8-formula-unit cell of brookite TiO₂ with 1 Ge substituted for Ti, P1 crystal, free of mechanical stress
functional: r2SCAN+rVV10
remark: not checked against measurements; the brookite cell's phonons weren't tested
average Ti–ligand bond length: 1.943 angstrom
effective coordination number of Ti: 5.8
average Ge–ligand bond length: 1.894 angstrom
effective coordination number of Ge: 6

Er-doped rutile TiO₂ with 2 Er replacing Ti and 1 O vacancy per 16 formula units, space group P1, fully optimized lattice, most stable atomic arrangement found
functional: r2SCAN+rVV10
remark: not checked against measurements; the rutile cell can't hold a distortion that may lower it
average Ti–ligand bond length: 1.931 angstrom
shortest Ti bond length: 1.761 angstrom
effective coordination number of Ti: 5.4
maximum Ti displacement from the ideal position: 0.47 angstrom
average Er–ligand bond length: 2.203 angstrom
shortest Er bond length: 2.143 angstrom

anatase polymorph of TiO₂ with 1 O-site vacancy and substitution of 2 Ti by Sc per 12 formula units, space group P1, fully optimized lattice, most stable atomic arrangement found
functional: r2SCAN+rVV10
remark: not checked against measurements
average Ti–ligand bond length: 1.919 angstrom
effective coordination number of Ti: 5.4
average Sc–ligand bond length: 2.078 angstrom
effective coordination number of Sc: 5.9

defective TiO₂ (structure type α-PbO₂) with 1 O missing and 1 Ti substituted by Ca in 12 f.u., space group P1, fully optimized lattice, most stable atomic arrangement found
functional: r2SCAN+rVV10
remark: not checked against measurements; the α-PbO2-type cell is partly reconstructed; the α-PbO2-type cell's phonons weren't tested
average Ti–ligand bond length: 1.922 angstrom
effective coordination number of Ti: 5.2
average Ca–ligand bond length: 2.296 angstrom
effective coordination number of Ca: 5.9

α-PbO₂ form of TiO₂ co-doped on the Ti sublattice with 1 Y and 1 Ta per 8 formula units, space group C2, fully optimized lattice, most stable atomic arrangement found
functional: r2SCAN+rVV10
remark: not checked against measurements; the α-PbO2-type cell is partly reconstructed; the α-PbO2-type cell's phonons weren't tested
average Ti–ligand bond length: 1.940 angstrom
effective coordination number of Ti: 5.6
average Ta–ligand bond length: 2.078 angstrom
effective coordination number of Ta: 6.8
average Y–ligand bond length: 2.287 angstrom
effective coordination number of Y: 7

rutile-structured TiO₂ with Ti-site Hf substitution (1 in 8 f.u.), (001) layer biaxially strained by -2%, C2/m space group
functional: r2SCAN+rVV10
remark: not checked against measurements
average Ti–ligand bond length: 1.945 angstrom
shortest Ti bond length: 1.889 angstrom
effective coordination number of Ti: 5.9
maximum Ti displacement from the ideal position: 0.09 angstrom
average Hf–ligand bond length: 2.043 angstrom
shortest Hf bond length: 2.013 angstrom

rutile TiO₂ with 1 Ti replaced by Dy and 1 interstitial hydrogen in a supercell of 8 formula units, space group P1, fully optimized lattice, most stable atomic arrangement found
functional: r2SCAN+rVV10
remark: not checked against measurements
average Ti–ligand bond length: 1.936 angstrom
shortest Ti bond length: 1.843 angstrom
effective coordination number of Ti: 5.4
maximum Ti displacement from the ideal position: 0.28 angstrom
average Dy–ligand bond length: 2.209 angstrom
shortest Dy bond length: 2.176 angstrom

rutile TiO₂ with 1 Ti replaced by Be and 2 interstitial hydrogen in a supercell of 8 formula units, space group P1, fully optimized lattice, most stable atomic arrangement found
functional: r2SCAN+rVV10
remark: not checked against measurements; the rutile cell is partly reconstructed
average Ti–ligand bond length: 1.934 angstrom
shortest Ti bond length: 1.770 angstrom
effective coordination number of Ti: 5.4
maximum Ti displacement from the ideal position: 0.22 angstrom
average Be–ligand bond length: 1.640 angstrom
shortest Be bond length: 1.586 angstrom

La-doped anatase TiO₂ with 1 La on the Ti sublattice and 1 H at interstitial sites per 8 f.u., space group P1, fully optimized lattice, most stable atomic arrangement found
functional: r2SCAN+rVV10
remark: not checked against measurements
average Ti–ligand bond length: 1.940 angstrom
effective coordination number of Ti: 5.7
average La–ligand bond length: 2.354 angstrom
effective coordination number of La: 5.7
average H–ligand bond length: 0.977 angstrom
effective coordination number of H: 1

r-TiO₂ (rutile phase), (110) film strained 50% of the way to the lattice of WO2, space group Imma
functional: r2SCAN+rVV10
remark: not checked against measurements
average Ti–ligand bond length: 1.939 angstrom
shortest Ti bond length: 1.849 angstrom
effective coordination number of Ti: 5.7
maximum Ti displacement from the ideal position: 0.16 angstrom
maximum O displacement from the ideal position: 0.01 angstrom

perovskite-type SrTiO₃ co-doped on the Ti sublattice with 1 Ga and 1 Ta per 4 formula units, space group P4, fully optimized lattice, most stable atomic arrangement found
functional: r2SCAN+rVV10
remark: not checked against measurements
average Ti–ligand bond length: 1.953 angstrom
shortest Ti bond length: 1.883 angstrom
effective coordination number of Ti: 5.9
maximum Ti displacement from the ideal position: 0.06 angstrom
maximum O displacement from the ideal position: 0.34 angstrom

B-doped rutile TiO₂ with 2 B replacing Ti and 1 O vacancy per 12 formula units, space group P1, fully optimized lattice, most stable atomic arrangement found
functional: r2SCAN+rVV10
remark: not checked against measurements; the rutile cell is partly reconstructed; the rutile cell can't hold a distortion that may lower it
average Ti–ligand bond length: 1.929 angstrom
shortest Ti bond length: 1.739 angstrom
effective coordination number of Ti: 5.4
maximum Ti displacement from the ideal position: 0.32 angstrom
average B–ligand bond length: 1.439 angstrom
shortest B bond length: 1.386 angstrom